[RPBE//rev-vdW-DF2] reaction Al(C2H5)(Cp)* → Al(C2H5)* + (Cp)* on Al-terminated Ni2Al3(10-11) (remark: this method puts whole depositions too far uphill; an adsorbate's ring lies on the surface, and has nearly left its metal): reaction energy with each species adsorbed separately = -0.76 eV
[PBEsol] BaF2 (space group Fm-3m), fluorite-type structure, in tension along [110], other stresses relaxed (remark: not checked against measurements; in r2SCAN an instability sets in before the peak): engineering strain at the peak of the tensile stress–strain curve = 25 %
[r2SCAN on HSE06 geometries] 4H-SiC, titanium-oxygen pair (Ti_Si–O_C), 4H polytype, charge +1, spin 1/2, on the hexagonal site of C and the quasi-cubic site of Si, about Cs symmetry, nucleus: Ti with 3 C at 2.00 to 2.14 Å and 1 O at 2.13 Å, part of the defect and with the most spin (remark: not checked against measurements): ⁴⁷Ti quadrupolar coupling constant = -24.4 MHz
[r2SCAN] Si (space group P6_3/mmc), hexagonal-diamond structure, in tension along [2-1-10], other stresses relaxed: transverse strain ε_⊥ orthogonal to [0001] and the load under an applied tensile strain of 1% = -0.2 %, transverse strain ε_⊥ orthogonal to [0001] and the load under an applied tensile strain of 2.5% = -0.6 %, transverse strain ε_⊥ orthogonal to [0001] and the load under an applied tensile strain of 5% = -1.2 %, transverse strain ε_⊥ orthogonal to [0001] and the load under an applied tensile strain of 7.5% = -1.9 %, transverse strain ε_⊥ orthogonal to [0001] and the load under an applied tensile strain of 10% = -2.7 %, transverse strain ε_⊥ orthogonal to [0001] and the load under an applied tensile strain of 12.5% = -3.6 %
[harmonic transition-state theory on r2SCAN+rVV10//rev-vdW-DF2] conversion of the ring species cyclo[CH(O)CH2CH2CHCHCH2CH2CH]* to cyclo[CCH(O)CH2CH2CHCHCH2CH2]* with release of H* onto Rh(100) (remark: the same calculation in rev-vdW-DF2 missed its lab check on barriers): log10 of the forward rate constant in s⁻¹ at 200 °C = 13.0, log10 of the forward rate constant in s⁻¹ at 300 °C = 13.1, log10 of the forward rate constant in s⁻¹ at 400 °C = 13.1, log10 of the reverse rate constant in s⁻¹ at 300 °C, per site at unit coverages = 5.8
[optB88-vdW//rev-vdW-DF2] reaction Al(CH3)2* + ZrCl4* → Al(CH3)2Cl* + ZrCl3* on Al-terminated D023-ZrAl3(110) (remark: this method puts whole depositions too far uphill): reaction energy with each species adsorbed separately = 0.44 eV
[r2SCAN+rVV10] α-cristobalite SiO2(101) with 4.9 single silanols per nm², reaction O-WF5* + glycol → O-WF4(OCH2CH2OH)* + HF (co-reactant's ligand exchange; following O-H* + WF6 → O-WF5* + HF; the grafted W is bonded to one O of the surface), 1.63 nm² cell: vacuum-aligned highest occupied eigenvalue of the slab in the final state without any gas-phase product = -7.82 eV, E_LUMO − E_vac of the slab after reaction, with any gaseous byproduct removed = -4.12 eV, outward dipole of the supercell after the reaction and removal of any gaseous by-product, minus that of the pre-reaction surface = 0.53 e Å
[HSE06 on r2SCAN geometries] non-crystalline In-Ga oxide of metal composition In:Ga = 1:5, Ga atom (bonded to 4 O; 3.86 Å from the defect) at an O vacancy (charge +2; the missing O was bonded to 3 Ga; nearest metals Ga at 2.2 Å, Ga at 2.3 Å, Ga at 2.3 Å, Ga at 3.4 Å and In at 3.4 Å) (remark: such values missed their lab check; a learned potential made the glass): ⁷¹Ga QCC (C_Q) = -15.0 MHz